Relaxed structures from a DFT study of SiH2(NEt2)2 adsorbed on W(110), with half a layer of O in threefold hollows (2×1)

They can include metastable forms and reference structures, such as a clean host or a free molecule. Learned potentials proposed many of the starting structures, and made any amorphous part.

A slab (C8H22N2O12SiW96), relaxed in vdW-DF2 with the first 48 atoms held:
141
Lattice="14.1464 0 0 -4.095 12.6354 0 0 0 32.8512" pbc="T T F"
W 4.839 0.527 5.133
W 11.913 0.527 5.133
W 0.373 1.579 5.133
W 7.446 1.579 5.133
W 2.978 2.632 5.133
W 10.051 2.632 5.133
W 5.584 3.686 5.133
W 12.657 3.686 5.133
W 1.117 4.738 5.133
W 8.19 4.738 5.133
W 3.722 5.791 5.133
W 10.796 5.791 5.133
W -0.744 6.844 5.133
W 6.329 6.844 5.133
W 1.861 7.897 5.133
W 8.934 7.897 5.133
W -2.606 8.95 5.133
W 4.467 8.95 5.133
W 0 10.003 5.133
W 7.073 10.003 5.133
W 2.605 11.056 5.133
W 9.679 11.056 5.133
W -1.861 12.109 5.133
W 5.212 12.109 5.133
W 0 0 7.427
W 7.073 0 7.427
W 2.606 1.053 7.427
W 9.679 1.053 7.427
W 5.212 2.106 7.427
W 12.285 2.106 7.427
W 0.744 3.159 7.427
W 7.818 3.159 7.427
W 3.351 4.212 7.427
W 10.424 4.212 7.427
W -1.117 5.264 7.427
W 5.956 5.264 7.427
W 1.489 6.318 7.427
W 8.562 6.318 7.427
W 4.095 7.371 7.427
W 11.168 7.371 7.427
W -0.373 8.423 7.427
W 6.701 8.423 7.427
W 2.234 9.476 7.427
W 9.307 9.476 7.427
W -2.234 10.53 7.427
W 4.839 10.53 7.427
W 0.373 11.582 7.427
W 7.446 11.582 7.427
W 4.818 0.546 9.696
W 11.898 0.523 9.708
W 10.034 2.619 9.707
W 2.955 2.658 9.696
W 5.563 3.691 9.736
W 1.09 4.749 9.71
W 8.164 4.719 9.695
W 10.783 5.763 9.702
W 6.305 6.85 9.731
W 8.934 7.9 9.742
W -2.604 8.95 9.738
W 4.452 8.955 9.708
W 2.591 11.065 9.707
W 9.678 11.06 9.725
W 0.362 1.584 9.752
W 7.436 1.583 9.75
W 12.646 3.685 9.75
W 3.708 5.802 9.751
W -0.787 6.858 9.75
W 1.823 7.914 9.769
W -0.023 10.015 9.776
W 7.046 10.009 9.751
W -1.867 12.128 9.754
W 5.203 12.111 9.758
W 5.082 2.192 11.936
W 10.299 4.274 11.95
W 8.492 6.27 11.887
W 9.314 9.486 11.942
W 6.934 0.069 11.964
W 14.024 0.056 11.987
W 9.734 1.026 12.022
W 2.659 1.059 11.998
W 12.168 2.125 11.972
W 7.862 3.131 12.017
W 0.789 3.154 12.016
W 3.225 4.284 11.973
W -1.103 5.248 12.027
W 5.955 5.25 12.036
W 1.338 6.355 11.981
W 4.054 7.377 11.995
W 6.526 8.432 12.02
W 2.277 9.489 12.003
W 4.729 10.539 11.979
W 0.423 11.598 11.996
W 7.482 11.559 12.014
W 11.138 7.376 12.107
W -0.507 8.434 12.12
W -2.378 10.517 12.077
H 9.479 7.648 12.963
O 0.951 1.386 13.175
O 8.021 1.362 13.177
O -0.918 3.455 13.172
O 6.195 3.48 13.191
O 11.387 5.469 13.238
O 4.258 5.637 13.194
O 7.023 6.709 13.223
O 2.39 7.706 13.195
O 7.721 9.8 13.189
O 0.641 9.903 13.172
O 5.768 11.886 13.179
O -1.19 12.042 13.194
H -2.358 10.149 13.998
Si -2.576 8.618 14.332
H -1.169 6.192 14.812
N -0.928 8.282 14.969
H 9.021 11.333 15.13
H 9.425 6.998 15.176
H 1.77 8.931 15.272
H -0.422 10.297 15.309
H 0.415 6.696 15.379
H 8.279 8.314 15.365
C -0.657 6.889 15.472
N 10.335 8.85 15.549
C 9.212 7.894 15.762
C -0.303 9.35 15.833
H -2.946 10.671 16.146
C 1.184 9.134 16.166
C 9.068 10.978 16.162
C 10.307 10.087 16.379
H 8.137 10.45 16.376
H 1.569 10.043 16.634
H -0.872 9.424 16.77
H 9.124 11.847 16.823
C -1.118 6.603 16.916
H 1.336 8.313 16.869
H -2.192 6.761 17.023
H -0.901 5.559 17.153
C 8.99 7.477 17.228
H 8.2 6.723 17.265
H 10.383 9.817 17.44
H 9.894 7.048 17.666
H -0.605 7.227 17.65
H 8.673 8.316 17.851

A slab (O12W96), relaxed in r2SCAN+rVV10 with the first 48 atoms held:
108
Lattice="13.7798 0 0 -3.9889 12.308 0 0 0 25" pbc="T T F"
W 4.714 0.513 5
W 11.604 0.513 5
W 0.363 1.538 5
W 7.253 1.538 5
W 2.901 2.564 5
W 9.791 2.564 5
W 5.439 3.59 5
W 12.329 3.59 5
W 1.088 4.615 5
W 7.978 4.615 5
W 3.626 5.641 5
W 10.516 5.641 5
W -0.725 6.667 5
W 6.165 6.667 5
W 1.813 7.692 5
W 8.703 7.692 5
W -2.538 8.718 5
W 4.351 8.718 5
W 0 9.744 5
W 6.89 9.744 5
W 2.538 10.77 5
W 9.428 10.77 5
W -1.813 11.795 5
W 5.077 11.795 5
W 0 0 7.235
W 6.89 0 7.235
W 2.538 1.026 7.235
W 9.428 1.026 7.235
W 5.077 2.051 7.235
W 11.967 2.051 7.235
W 0.725 3.077 7.235
W 7.615 3.077 7.235
W 3.264 4.103 7.235
W 10.154 4.103 7.235
W -1.088 5.128 7.235
W 5.802 5.128 7.235
W 1.45 6.154 7.235
W 8.34 6.154 7.235
W 3.989 7.18 7.235
W 10.879 7.18 7.235
W -0.363 8.205 7.235
W 6.527 8.205 7.235
W 2.176 9.231 7.235
W 9.066 9.231 7.235
W -2.176 10.257 7.235
W 4.714 10.257 7.235
W 0.363 11.282 7.235
W 7.253 11.282 7.235
W -2.557 8.723 9.448
W 4.693 0.516 9.46
W 11.584 0.515 9.456
W 0.347 1.545 9.498
W 7.241 1.541 9.501
W 2.881 2.573 9.462
W 9.777 2.564 9.461
W 5.421 3.589 9.489
W 12.317 3.595 9.502
W 1.066 4.621 9.462
W 7.961 4.607 9.463
W 3.613 5.646 9.497
W 10.512 5.644 9.479
W -0.747 6.673 9.463
W 6.146 6.669 9.479
W 1.795 7.702 9.501
W 8.686 7.701 9.487
W 4.339 8.723 9.467
W -0.016 9.752 9.499
W 6.861 9.753 9.496
W 2.519 10.775 9.465
W 9.408 10.775 9.471
W -1.829 11.804 9.5
W 5.062 11.8 9.505
W 4.955 2.112 11.649
W 8.295 6.148 11.601
W 9.095 9.208 11.635
W 6.764 0.042 11.67
W 13.66 0.076 11.666
W 2.564 1.02 11.713
W 9.465 0.994 11.715
W 11.86 2.084 11.665
W 7.642 3.036 11.711
W 0.746 3.079 11.715
W 3.157 4.17 11.663
W 10.04 4.153 11.664
W -1.064 5.127 11.717
W 5.814 5.111 11.732
W 1.315 6.197 11.665
W 3.954 7.188 11.685
W 10.851 7.175 11.691
W 6.432 8.21 11.724
W -0.503 8.259 11.66
W 2.189 9.231 11.719
W -2.296 10.293 11.671
W 4.613 10.268 11.669
W 0.383 11.275 11.718
W 7.282 11.265 11.701
O 7.801 1.316 12.858
O 0.918 1.369 12.862
O -0.927 3.398 12.855
O 6.022 3.382 12.868
O 4.163 5.496 12.858
O 11.045 5.485 12.86
O 6.842 6.531 12.894
O 2.317 7.506 12.856
O 0.516 9.544 12.851
O 7.53 9.565 12.851
O -1.28 11.607 12.857
O 5.619 11.578 12.85
